DFT results

Crystal & Symmetry & System & Theory & Remark & Result \\
\hline
InBP2 & R3m & (11-20) surface, 7.3 Å film & PBEsol & - & E_surf 0.24 J/m2 \\
HfSSe & P-6m2 & - & PW91 & doubtful: the average over energy may be far from the value at the Fermi level itself, and can even change the other way & electronic density of states near the Fermi level (within about 0.4 eV) 0.214 states/eV per atom \\
NbHfCN & P4/mmm & neutral V_Hf center, +1.5% biaxial strain in the (001) plane of the ordered structure, 32-atom supercell & PBEsol & - & electronic density of states near the Fermi level (within about 0.4 eV) 0.336 states/eV per atom \\
HfSiC2 & R3m & (11-20) face, 9.8 Å slab & HSE06@PBE & - & computed band-gap energy 1.51 eV \\
arsenic telluride & C2/m & 2D form, 2-layer stack & CHGNet 0.3.0+D3(BJ) (machine-learned potential) & - & energy of cleavage 0.60 J/m2 \\
ZrSi3O8 & P3 & neutral V_O center (site 4 of 4), 36-atom supercell, referenced to the pure elements & MACE-MPA-0 (machine-learned potential) & - & formation energy 5.77 eV \\
high-temperature clinoenstatite (MgSiO3) & C2/c & (001) surface, 4.9 Å film & r²SCAN+rVV10 & - & VBM depth below vacuum 6.02 eV \\
magnesium tin nitride & P3m1 & (11-20) face, 5.2 Å slab & HSE03 & - & VBM depth below vacuum 5.66 eV \\
BiSbI6 & R3 & 2D form, 1-layer & r²SCAN+D3(BJ) & - & EA 3.83 eV \\
Mo2W5 & Fmmm & (100) face, 7.9 Å slab & r2SCAN & - & work function Φ 4.26 eV \\
diamond-cubic Ge & Fd-3m & (311) surface, 3.5 Å film, hydrogen-capped & PBE & - & VBM depth below vacuum 5.51 eV \\
ordered Li3Sb0.5As0.5 & R-3m & neutral V_As center, 32-atom simulation cell & PBE & - & computed E_gap (HOMO-LUMO) 0.000 eV \\
Ta2Li16P8O & R-3 & - & mBJ & - & computed band-gap energy 2.34 eV \\
NaSb & P21/c & - & PBE & - & shortest interatomic distance 2.893 Å \\
Sn4PdNi3Zr4 & P-43m & - & PBE & - & bulk modulus K 121 GPa \\
CuAl & P4/mmm & (110) face, 3.9 Å slab & PBEsol & - & E_surf 1.33 J/m2 \\